crystal; case; method; mean Born effective charge of Si [e]; mean Born effective charge of Zr [e]; mean Born effective charge of O [e]
tetragonal (P42/nmc) ZrO2 with Si on 6.25% of the cation sites; clamped to the polar phase's (111) plane at 0% biaxial strain, in its own lowest orientation, one quasi-random Zr30Si2O64 cell; r²SCAN+rVV10; 3.87; 5.39; -2.65